compound, theory, remark, result, experimental value
rhombohedral PdCoO₂(011̄2) on top of hexagonal InN(112̄0), r2SCAN+rVV10 with HSE06 band edges, this method failed a lab check: a barrier's change between two metals on one substrate, n-type SBH -0.654 eV; p-type SBH 1.34 eV, -
Sn on InGaAs₂(110), r2SCAN with HSE06 band edges, this method failed a lab check: a barrier's change between two contacts on one III–V crystal; this method failed a lab check: a barrier's change between two nitrides or other such compounds on Si or Ge, n-type SBH -0.106 eV; p-type SBH 0.625 eV, -
cubic TiN(100) on top of trigonal CaMg₂N₂(0001), r2SCAN+rVV10 with HSE06 band edges, this method failed a lab check: a barrier's change between two metals on one substrate, n-type SBH 1.28 eV; p-type SBH 2.03 eV, -
WSi₂ on BeTe(110), r2SCAN with HSE06 band edges, this method failed a lab check: a barrier's change between two contacts on one III–V crystal; this method failed a lab check: a barrier's change between two nitrides or other such compounds on Si or Ge, n-type SBH 1.75 eV; p-type SBH 0.657 eV, -
Ti(0001)/MgO(001), r2SCAN+rVV10 with HSE06 band edges, -, n-type SBH 1.96 eV, -
hexagonal AuSn(0001) on top of cubic BeS(110), r2SCAN+rVV10 with HSE06 band edges, this method failed a lab check: a barrier's change between two metals on one substrate, n-type SBH 1.82 eV; p-type SBH 2.26 eV, -
"P63/mmc Ho(0001) on P63mc AlN(0001)B, fit 2", r2SCAN+rVV10 with HSE06 band edges, this method failed a lab check: a barrier's change between two metals on one substrate; 4f levels left out, n-type SBH 2.00 eV; p-type SBH 3.64 eV, -
Ta(110)/SrHfO₃(001), r2SCAN+rVV10 with HSE06 band edges, -, n-type SBH 1.46 eV, -
Ti(112̄0)/HfSe₂ monolayer contact, r2SCAN+rVV10 with HSE06 band edges, "the sheet didn't stay whole; this method failed a lab check: a barrier's change between two contacts, against spectra", n-type SBH 0.391 eV; p-type SBH 0.745 eV, -
"α-Al(100) on top of cubic GaSb(100), lattice match 2", r2SCAN+rVV10 with HSE06 band edges, this method failed a lab check: a barrier's change between two metals on one substrate, n-type SBH 0.589 eV; p-type SBH 0.0253 eV, "Al on GaSb: Schottky barrier for electrons = 0.6 eV (300 K, n-type; average where reported values spread)"
cubic Fe(110) on top of rhombohedral GaF₃(101̄4), r2SCAN+rVV10 with HSE06 band edges, this method failed a lab check: a barrier's change between two metals on one substrate, n-type SBH 2.02 eV; p-type SBH 5.74 eV, -
Pt(111)/MoTe₂ monolayer contact, r2SCAN+rVV10 with HSE06 band edges, "this method failed a lab check: a barrier's change between two contacts, against spectra", n-type SBH 0.862 eV; p-type SBH 0.514 eV, -
Ga on GaP(110), r2SCAN with HSE06 band edges, this method failed a lab check: a barrier's change between two contacts on one III–V crystal; this method failed a lab check: a barrier's change between two nitrides or other such compounds on Si or Ge, n-type SBH 1.44 eV; p-type SBH 0.797 eV, -
rhombohedral Bi(0001) on top of cubic ZnS(100), r2SCAN+rVV10 with HSE06 band edges, this method failed a lab check: a barrier's change between two metals on one substrate, n-type SBH 1.86 eV; p-type SBH 1.54 eV, "Bi on ZnS: Schottky barrier for electrons = 1.14 eV (300 K, n-type, highest reported value)"
Pb on CdSe(101̄0), r2SCAN with HSE06 band edges, this method failed a lab check: a barrier's change between two contacts on one III–V crystal; this method failed a lab check: a barrier's change between two nitrides or other such compounds on Si or Ge, n-type SBH -0.171 eV; p-type SBH 1.59 eV, -
body-centered tetragonal In(001) on top of rhombohedral CsICl₂(123̄2), r2SCAN+rVV10 with HSE06 band edges, this method failed a lab check: a barrier's change between two metals on one substrate, n-type SBH 0.688 eV; p-type SBH 2.52 eV, -